{"formula": "LaNpN₃", "sg": "Imma", "xc": "HSE06 hybrid DFT", "theoretical band gap [eV]": 1.74}
{"formula": "SrTi₄N₆", "sg": "Cmcm", "xc": "HSE06 hybrid DFT", "theoretical band gap [eV]": 1.16}